Calculated properties

CsRbAu2 [Fm-3m] was studied in hybrid DFT (HSE06), where its theoretical band gap equals 0.77 eV.
Within DFT (r2SCAN), In2IrO5 (indium iridium oxide) [C2/m, monoclinic] is found to have a formation enthalpy of -1.42 eV atom⁻¹.
Hf7Si (hafnium silicide) [P2_1/m, monoclinic] was studied in DFT (r2SCAN), where its net magnetization equals 0.00 Bohr magnetons per atom.
Within DFT (r2SCAN), LaCoGe [I41md] is found to have a net magnetization of 0.00 Bohr magnetons per atom.
Within r2SCAN+rVV10, IrO3F [P-1, triclinic] is found to have a mass density of 7.22 g/cm³, an energy relative to competing phases of 85 meV/atom, an atomisation energy per atom of 4.22 eV atom⁻¹ and an electronic density of states at the Fermi level N(EF) of 0.39 per eV per atom.
CaMn2Si2 (calcium manganese silicide) [I4/mmm, tetragonal] was studied in DFT (r2SCAN), where its net magnetization equals 0.00 Bohr magnetons per atom.
Fe2O(PO4) [C2/c, monoclinic] was studied in r2SCAN+U, where its formation enthalpy equals -2.08 eV atom⁻¹.
Zn2NiPtS4 (zinc nickel platinum sulfide) [P4_2nm, tetragonal] was studied in r2SCAN+rVV10 (remark: the magnetic order is undecided), where its largest atomic magnetic moment equals 1.33 Bohr magnetons, its μ_0M_s equals 0.00 T, its Fermi-level spin polarization magnitude equals 0.00 % and its energy by which FM order is favored over the best competing order equals -1.6 meV per magnetic atom.
Within r2SCAN+rVV10, the (102) facet of defect chalcopyrite mercury gallium selenide is found to have a specific surface energy of 0.57 J/m^2.
Within DFT (r2SCAN), intermetallic V2Sn [I4/mmm, tetragonal] is found to have an average volume per atom of 17.4 A^3/atom.
Within DFT (r2SCAN), V4Si (vanadium silicide) [C2/c, monoclinic] is found to have an average volume per atom of 12.9 A^3/atom.
Within DFT (r2SCAN), FeNi3 [P63/mmc] is found to have a formation enthalpy of -0.12 eV atom⁻¹.
Within DFT (r2SCAN), CoPd4Zn3 [I4/mmm] is found to have a rigidity modulus of 56 GPa and a Young's modulus of 152 GPa.
Within DFT (r2SCAN), gamma-iron disilicide is found to have a formation enthalpy of -0.08 eV atom⁻¹. In experiments on FeSi2 (β-lebeauite, Cmce), the formation enthalpy is -19.4 kcal/mol (298 K).
B3C2N3 [R-3c] was studied in hybrid DFT (HSE06), where its theoretical band gap equals 2.60 eV.
Within HSE06 with spin-orbit coupling, Si2BAs [I-42d] is found to have an offset of the lowest direct bandgap above the fundamental bandgap (HSE06 hybrid functional with spin–orbit interaction) of 0.00 eV and a HSE06 band gap reduction due to spin-orbit coupling of 0.05 eV.